{"compound": "amorphous SiO2 surface bearing 1.4 free OH groups per square nanometer", "system": "etch step (*O)3Si(OH) + HF(g) + H2O(g) → (*O)2SiF(OH) + *OH + H2O(g) (HF breaking the Si-O back bond, with H2O as the proton's relay), at the silicon atom originally bound to oxygen at 1.62, 1.63, 1.65 and 1.66 Å, with the 1.66 Å bond being cleaved, 1.45 nm² slab model", "method": "rev-vdW-DF2//r2SCAN+rVV10", "remark": "r2SCAN+rVV10 missed its lab check on barriers; one patch of a glass that a learned potential made; one site of one small amorphous model; the surface is metastable, as it has a lower form", "activation energy E_a with respect to the adsorbed reactant state [eV]": 0.61}
{"compound": "(100) germanium with a 2×1 dimer reconstruction and every dimer atom singly H-terminated", "system": "etch step (*Ge)2(*GeH)GeCl + HCl(g) → (*Ge)(*GeH)GeCl2 + *GeH (HCl breaking the Ge-Ge back bond), A_cell = 1.28 nm²", "method": "r2SCAN+rVV10", "remark": "this method missed its lab check on barriers", "activation energy E_a with respect to the adsorbed reactant state [eV]": 1.53, "saddle-point energy relative to the separated-reactant asymptote [eV]": 1.22, "back-reaction barrier [eV]": 1.09, "effective activation energy E_a,eff (greatest rise from any state to any later state) [eV]": 1.53}
{"compound": "β-Si3N4(0001) surface terminated with 6.0 F and 6.0 NH per nm²", "system": "ligand transfer F* + AlCl(CH3)2 → Cl* + AlF(CH3)2, which hands Cl to a top Si atom (originally bonded to 3 N and 1 F), 1.50 nm² slab cell", "method": "rev-vdW-DF2//r2SCAN+rVV10", "remark": "r2SCAN+rVV10 missed its lab check on barriers; a higher saddle may lie on the way", "energy barrier from the adsorbed state [eV]": 1.42, "saddle-point energy relative to the separated reactants [eV]": 0.67, "overall barrier including desorption (largest rise from any state to a later one) [eV]": 1.42}
{"compound": "Si(110), with one H on each top Si atom", "system": "etch step (*Si)(*SiH)2SiCl + HF(g) → (*Si)(*SiH)SiClF + *SiH2 (HF breaking the Si-Si chain bond), 1.25 nm² cell", "method": "RPBE//r2SCAN+rVV10", "remark": "r2SCAN+rVV10 missed its lab check on barriers", "activation energy E_a with respect to the adsorbed reactant state [eV]": 2.30, "saddle-point energy relative to the separated-reactant asymptote [eV]": 2.22, "back-reaction barrier [eV]": 1.43}